We ran HISS on near-interfacial H_i defect in an a-La2O3/a-SiO2 stack (3.5 Å into the amorphous SiO2 from interface 2, bonded to 1 O at charge +1, bonded to 1 Si at charge -1, Fermi level at the VBM of amorphous La2O3, against H2 molecules) (remark: one site in one model; includes a wider rearrangement of the stack; not checked against measurements) and found that its formation energy of the defect with charge q = +1 is -3.00 eV.

When GaEt3 adsorbed on 4H-SiC(0001), with one H on each top Si atom (coverage 1.02 per nm², intact) is calculated with ωB97M-V//r²SCAN+rVV10 (remark: not checked against measurements), the electronic adsorption energy ΔE_ads, exothermic negative is -0.71 eV.

We ran harmonic transition-state theory on RPBE//rev-vdW-DF2 on the reaction Mo(CH2CHCH2)Cp(CO)2* → Mo(CH2CHCH2)(CO)2* + (Cp)* on Mo(110) precovered with 11.4 O per nm² (1.75 nm² cell) (remark: the layer has a lower arrangement that the search missed; the layer rearranges into a higher form than its reference, and a lower one may exist; a lower path may have been missed; only an estimate, as no saddle converged; may be too fast, as any rise to the separated fragments isn't counted; DFT didn't follow the whole path) and found that its log10(reaction probability per collision from the gas) at 300 °C, site blocking by the layer ignored is -45.3.

We ran r²SCAN+rVV10 on a metal-ferroelectric-metal stack of (001)-oriented P4mm BaTiO3 and Al(001) electrodes at zero bias (17 cation planes thick, ending in BaO, fcc Al strained to fit the film, started as one domain, polarity named as it started) (remark: not checked against measurements; the film split into two opposed domains, so its polarization and field are only means; an electrode reconstructed; sensitive to spin; carriers spilled into the film in r2SCAN+rVV10, so barriers and fields reflect a pinned band edge, not the interface; rough, as the potential in the film isn't linear) and found that its electric displacement D at the film center is 8.8 μC cm⁻².

We ran r²SCAN+rVV10 on CO over fluorinated rutile GeO2(110) bearing F at 5.6 nm⁻² in terminal and 5.6 nm⁻² in bridging sites (coverage 0.93 per nm², intact) and found that its q_ads (Bader, net) is 0.02 e and its vacuum level shift ΔE_vac due to adsorption is -0.05 eV.

We ran r²SCAN ΔSCF on a tellurium substitutional adjacent to a tellurium substitutional in elemental silicon (Si) (charge 0, atom: Si with 3 Si at 2.33 to 2.34 Å and 1 Te at 2.58 Å, 2.6 Å from the defect) (remark: such values missed their lab check; one k-point can split like atoms by about 0.3 eV; the frozen core may make Si's shifts 10 to 20% too large) and found that its Si 2p initial-state CLS vs. defect-free bulk is 0.68 eV.

We ran binary-encounter-Bethe (BEB) theory on G0W0 levels//ωB97X-D3(BJ) on gaseous SnF4 (name: tin tetrafluoride) (remark: not checked against measurements) and found that its Maxwellian-averaged ionization rate coefficient at an electron temperature of 2 eV is 1.4e-17 m³/s, its Maxwellian-averaged ionization rate coefficient at an electron temperature of 3 eV is 2.9e-16 m³/s, its Maxwellian-averaged ionization rate coefficient at an electron temperature of 5 eV is 3.6e-15 m³/s and its Maxwellian-averaged ionization rate coefficient at an electron temperature of 10 eV is 3.1e-14 m³/s.

When a substitutional manganese impurity at the magnesium site in magnesium monoxide (MgO) (net spin 4 μB at charge +1 and 5 μB at charge 0) is calculated with HISS (remark: such values missed their lab check), the E(q = +1, R_eq of q = 0) − E(q = +1, R_eq of q = +1) is 1.75 eV, the Huang–Rhys factor in charge state +1, starting from the geometry of charge state 0 is 25, the ħω_eff, charge state q = +1, along the +1/0 configuration coordinate is 67 meV, the E(q = 0, R_eq of q = +1) − E(q = 0, R_eq of q = 0) is 1.96 eV, the Huang–Rhys factor in charge state 0, starting from the geometry of charge state +1 is 28 and the ħω_eff, charge state q = 0, along the +1/0 configuration coordinate is 66 meV.

We ran rev-vdW-DF2 on an interstitial N atom beneath the NiSi2(111) surface with Si termination (the most weakly bound atom of an adsorbed layer of 5.9 N atoms/nm² (3 per cell), with the others left on the surface, most stable site up to 2.58 Å deep) (remark: the layer reconstructs the surface, and other reconstructions may be lower) and found that its height of N relative to the top atomic plane of the clean surface is -2.22 Å, its minimum N–Si interatomic distance is 1.78 Å, its minimum N–Ni interatomic distance is 2.02 Å, its d(N–N) to the nearest other atom of the adlayer is 2.87 Å and its N Bader charge is -2.08 e.

We ran rev-vdW-DF2 on an ordered monolayer of the carboxylic acid C7HF5O2 (R-COOH → RCOO* + H*, R = pentafluorophenyl, H* on a surface anion) on bare m-HfO2(001) surface (1.9 molecules per nm², 1 per cell) (remark: this kind of calculation missed its lab check; such tilts were far too large; the reference surface relaxed to a lower form) and found that its tilt angle of the tails relative to the surface normal is 48 degrees.

When an O atom (bonded to 2 In and 2 Zn; 3.33 Å from the defect) at interstitial H (charge -1; as H on metal; nearest metals Zn at 1.6 Å, Zn at 1.9 Å, In at 2.2 Å, Zn at 3.0 Å and In at 3.4 Å) in amorphous In-Zn-O with In:Zn = 1:2 is calculated with r2SCAN meta-GGA (remark: not checked against measurements; a learned potential made the glass; usually not the lowest form at this charge; without the cell's charged background, about 0.2 eV higher per unit of positive charge; with the core hole its sign may differ), the initial-state chemical shift of the O 1s binding energy from its mean in the defect-free film is 0.40 eV and the initial-state ΔBE(O 1s) vs. the same atom without the defect is 0.07 eV.

We ran HSE06 hybrid DFT on an O vacancy with added H near the interface of orthorhombic Hf0.5Zr0.5O2(100) on amorphous SiO2 (5.9 Å into the orthorhombic Hf0.5Zr0.5O2 from interface 1) (remark: one site in one model; the passivant doesn't stay bonded at the defect; its depth differs with its charge) and found that its net magnetic moment (spin only) in charge state +3 is 0.00 μB, its d_min of the H atom (bond to O, q = +3) is 0.966 Å and its atomic charge of H in the intrinsic atomic orbital basis, charge state +3 is 0.36 e.

We ran r²SCAN+rVV10 on rev-vdW-DF2 geometries on an ordered monolayer of the sulfonic acid C8H18O3S (R-SO3H → RSO3* + ½ H2, R = octyl) on pristine Au(111) (remark: this kind of calculation missed its lab check; without the herringbone reconstruction) and found that its optimal packing density among 3.43, 3.92 and 4.58 (lowest energy per molecule) is 4.58 molecules/nm².

When the etch step (*Ge)GeF3 → *GeF + GeF2(g) (GeF2 leaving; once the site has reacted with 2 HF) on Ge(110), with one H on each top Ge atom (1.36 nm² cell) is calculated with r²SCAN+rVV10 (remark: its k-points omit Γ, so the gap may be too wide; may include the relief of strain in an etched pit), the vacuum-referenced energy of the slab's highest occupied state after reaction and desorption of any volatile product is -5.08 eV and the E_LUMO of the reacted slab (E_vac = 0, any gas product removed) is -2.94 eV.

We ran PBEsol ΔSCF on r²SCAN+rVV10 geometries on a Cl atom (in Cl4Mo; bonded to Mo, and to Ir of the surface; one of 3 alike) of the adsorbed product of the step MoCl5 → MoCl4* + Cl* on pristine Ir(111) (coverage 0.98 per nm²) (remark: not checked against measurements; the product may have lower forms) and found that its Cl 2p3/2 binding energy shift relative to Cl bonded to H in gas-phase HCl (work function of the adsorbate-free surface added) is -3.28 eV.

We ran r²SCAN+rVV10 on the clean Co(0001) surface after uptake of 19.0 Cl atoms/nm² (0.63 nm² cell) (remark: a lower structure may exist; a rebuilt layer, which a real surface needn't reach) and found that its mean Bader charge of lifted surface Co bonded to 4 Cl from the added atoms, before modification is -0.02 e, its final mean Bader charge on lifted surface Co with 4 bonds to added Cl is 1.16 e, its pre-modification mean bond distance of intact back bonds to Co for lifted surface Co coordinated by 4 added Cl is 2.463 Å and its average length of the intact Co–Co back bonds after surface modification, for a lifted surface Co bonded to 4 added Cl is 2.982 Å.

We ran DFT (PBEsol) on the band of the O-H stretch of weakly hydrogen-bonded OH bonded to Si (one mode per cell) at the reacting site before the step O-SiMe3* + ZrCp(NMe2)3 → O-Zr(C5H5)(NMe2)2* + SiMe3(NMe2) (earlier: SiMe3(NMe2) binds at O-H and loses NMe2 as HNMe2) on hydroxylated (101) face of α-cristobalite SiO2 with 4.9 OH nm⁻² present as single silanols (1.6 nm² cell) and found that its ⟨d⟩ of the stretching bonds is 0.985 Å.

We ran BEEF-vdW on rescaled rev-vdW-DF2 geometries on inward diffusive transport of N at the mixed Al–Ni termination of NiAl(110) (the most weakly bound atom of an adsorbed layer of 5.7 N atoms/nm² (4 per cell), with the others left on the surface, from its most stable site up to 2.15 Å deep to that 2.15 to 4.3 Å deep) (remark: not checked against measurements) and found that its ZPE-uncorrected overall barrier is 0.09 eV.

When a substitutional vanadium impurity at the silicon site in niobium disilicide (NbSi2) [P6222, No. 180] is calculated with r2SCAN meta-GGA (remark: not checked against measurements), the solution energy of V relative to bulk V and bulk Si is 1.50 eV.

When a free-standing 2.88 nm thick (001) film of Al3Hf [I4/mmm] (D022 structure, 13 atomic layers, both faces Al-terminated, 300 K, current along [010]) is calculated with RPBE on rescaled r²SCAN geometries (remark: not checked against measurements), the width-normalized ballistic conductance is 16.3 G₀/nm, the specific ballistic conductance G_b/A is 0.434 ×10¹⁵ S/m², the ballistic conductance per unit area relative to bulk is 0.851 and the conductivity relative to bulk at the same constant relaxation time is 0.687.

We ran r2SCAN meta-GGA on near-interfacial O_i defect in an a-ZrO2/a-Al2O3 stack (5.5 Å into the amorphous Al2O3 from interface 1, bonded to 2 Al + 1 O at charge 0, bonded to 4 Al at charge -2) (remark: one site in one model; a metastable level in HSE06; includes a wider rearrangement of the stack; the same calculation in HSE06 missed its lab check) and found that its thermodynamic transition level ε(-1/-2) relative to the valence band maximum of amorphous ZrO2 is 1.16 eV.

When tetragonal (P42/nmc) ZrO2 with La on 12.5% of the cation sites and W on 6.25% of the cation sites (stress-free, one quasi-random Zr26La4W2O64 cell) is calculated with DFT-LDA (remark: the same calculation in r2SCAN+rVV10 missed its lab check; the tetragonal cell is distorted, and is tetragonal only on average), the energy relative to the polar orthorhombic Pca2_1 phase is -45.9 meV per formula unit.

When the oxygen vacancy with an added nitrogen atom near the interface of amorphous Al2O3 deposited on monolayer MoS2 (1.5 Å into the amorphous Al2O3 from interface 1) is calculated with HISS (remark: one site in one model; one charge is only metastable; the same calculation in HSE06 missed its lab check), the Fermi level at the 0/-1 charge-state crossover, relative to the monolayer MoS2 VBM is 2.23 eV.

When the reaction Rh(acac)(cod)* → Rh(acac)* + cod* on Rh(211) precovered with 11.2 B per nm² (1.78 nm² cell, acac: acetylacetonate, cod: 1,5-cyclooctadiene) is calculated with optB88-vdW//rev-vdW-DF2 (remark: the same calculation in rev-vdW-DF2 missed its lab check on clean surfaces' barriers; the barrier may be far too high, as the path may not begin at the reactant's lowest pose; DFT didn't follow the whole path), the TS energy vs. gas-phase reactant is -2.28 eV.

We ran DD-RSH-CAM on a substitutional gadolinium impurity at the strontium site in cubic strontium titanium trioxide (remark: this method missed its lab check on levels) and found that its PL band width W(300 K) for hole capture by the 0 state is 0.64 eV.

When the dissociation of CH3NH* into CH2NH* and H* on the Si-terminated HfSi(210) surface (lattice parameters b < c < a) is calculated with RPBE//rev-vdW-DF2 (remark: not checked against measurements), the energy change of the surface reaction, each species adsorbed on its own is 0.41 eV.

We ran PBEsol ΔSCF on r²SCAN+rVV10 geometries on an O atom (in C5H7O2; bonded to C, and to 3 W of the surface) of the adsorbed product of the step Cu(acac)2 → Cu(acac)* + acac* on pristine W(110) (coverage 0.88 per nm²) (remark: its lab check passed, but had no case like this; the product may have lower forms) and found that its BE(O 1s) relative to the Fermi edge with single-line experimental calibration is 532.37 eV.

We ran HSE06 hybrid DFT on a substitutional calcium impurity at the aluminum site adjacent to a substitutional gallium impurity at the aluminum site in corundum (aluminum(III) oxide) (charge 0, spin 1/2, about C1 symmetry, nucleus: O with 4 Al at 1.86 to 1.99 Å, 2.56 Å from the atom with the most spin) and found that its isotropic ¹⁷O hyperfine constant A_iso is -5.36 MHz, its anisotropic ¹⁷O hyperfine coupling constant b (A∥ = a + 2b) is -6.80 MHz, its ¹⁷O C_Q is 2.01 MHz, its EFG asymmetry (V_xx − V_yy)/V_zz is 0.58, its Voronoi spin population of the atom is 0.036 electrons and its N_s↑ − N_s↓ in the atom's PAW sphere is 0.001 electrons.

We ran r²SCAN with semicore states on an O atom (bonded to 1 Ga and 3 Zn at 1.90 to 2.06 Å) in amorphous oxide with a metal composition of In:Ga:Zn = 1:2:1 (defect-free, quenched sample 7) (remark: such values missed their lab check; a learned potential made the glass) and found that its C_Q(¹⁷O) is 2.29 MHz.

We ran r²SCAN+rVV10 on yttrium-doped Hf0.5Zr0.5O2 in the polar Pca2_1 phase, Y on 12.5% of cation sites with compensating V_O on 3.12% of O sites ((111) film at +2% biaxial strain, one quasi-random Hf14Zr14Y4O62 cell) (remark: the polar phase is strongly distorted) and found that its mean Bader charge on Hf atoms is 2.73 e.

We ran PBEsol on HSE06 geometries on a substitutional cobalt impurity at the lanthanum site in hexagonal lanthanum sesquioxide (charge +3, spin 5/2, about Cs symmetry, nucleus: La with 7 O at 2.35 to 2.69 Å, 3.97 Å from the atom with the most spin, mean of 2 alike) (remark: hardly checked against measurements for such a metal; a lower, rearranged state exists; not a gapped ground state in this method; the isotropic part lacks core polarization) and found that its isotropic hyperfine constant a_iso of ¹³⁹La is 4.15 MHz and its anisotropic HF constant b of ¹³⁹La (defined by A∥ = a + 2b) is 1.14 MHz.

We ran HSE06 hybrid DFT on nitrogen incorporated in place of oxygen in an amorphous Ga-Zn-O network (Ga-to-Zn ratio of 2 to 1) (mean over 7 sites with 2 Ga + 1 Zn around the replaced O) (remark: a learned potential made the glass; not checked against measurements, and a related check on crystals missed; a single hole may be bound too weakly) and found that its effective correlation energy U is 0.38 eV.